DFT results

free-standing Hf$_{0.5}$Zr$_{0.5}$O$_{2}$ slab (parent phase: polar orthorhombic Pca21, orientation: (011), cation layers: 12), polar axis along c, alternating Hf and Zr planes, 1 OH⁻ adsorbed on the positive surface and 1 H⁺ on the negative surface per 37 Å² cell
functional: r2SCAN+rVV10
remark: not checked against measurements
⟨q$_{Bader}$⟩ of cations in cation layer 7 (numbered from the surface that P points to): 2.67 e
⟨q$_{Bader}$⟩ of cations in cation layer 8 (numbered from the surface that P points to): 2.67 e
⟨q$_{Bader}$⟩ of cations in cation layer 9 (numbered from the surface that P points to): 2.67 e
⟨q$_{Bader}$⟩ of cations in cation layer 10 (numbered from the surface that P points to): 2.67 e
⟨q$_{Bader}$⟩ of cations in cation layer 11 (numbered from the surface that P points to): 2.68 e
⟨q$_{Bader}$⟩ of cations in cation layer 12 (numbered from the surface that P points to): 2.62 e